DFT results

According to r2SCAN+rVV10, Pm-3m SrTiO3(100) on I-42d ZnSnP2(110), fit 4 has a separation work of 0.785 J m⁻², a minimum atom–atom distance between film and substrate of 1.99 Å and an interface dipole (ID) of -2.17 eV.